Simulation summary

Within PBEsol, Sr$_{2}$MgAg in R3m is found to have a bulk modulus B of 19 GPa.
Within WC, LaNiO2 in P4/mmm (-1% biaxial strain in the (100) plane) is found to have a total magnetic moment per atom of 0.0 μB/atom.
Within r2SCAN, IrO2 in P42/mnm is found to have a bulk resistivity at room temperature of 8 micro-ohm cm. Measurements on it find a resistivity of 50 μΩ cm (300 K).
ordered LiIn$_{0.5}$Al$_{0.5}$Se$_{0.5}$S$_{1.5}$ in Cm was studied in HSE06, where its formation enthalpy equals -1.2 eV per atom.
Mn3Pd in Pm-3m was studied in PBEsol, where its volumetric mass density equals 9.847 g cm⁻³, its ⟨d$_{NN}$⟩ equals 2.529 Å, its a equals 3.576 Å and its average nearest-neighbor distance at the 12-coordinate Pd site equals 2.529 Å.
Within optB88-vdW, Cs2SeI4 in I4/mmm is found to have a V/N of 51 Å3/atom.
Within PBEsol, Au3Pd in Pmm2 is found to have a density of states within about 0.2 eV of the Fermi energy of 0.338 states/eV per atom, a ⟨v$_{F}$⟩ of 8.808 10⁵ m/s, a ħω_p (directional average) of 6.710 eV and a direction-averaged resistivity scaling figure of merit (ρ$_{0λ}$) of 10.01 10⁻¹⁶ Ω m².
Within r2SCAN, MnAl$_{4}$ in Im-3m (in the unit cell of MnGa$_{4}$) is found to have a total magnetic moment per atom of 0.0 μB/atom.